| Crystal | Symmetry | Functional | First-step mass loss due to Se release [%] |
|---|---|---|---|
| CaAl2SbSe4 | P-3m1 | r2SCAN+rVV10 | 22.3 |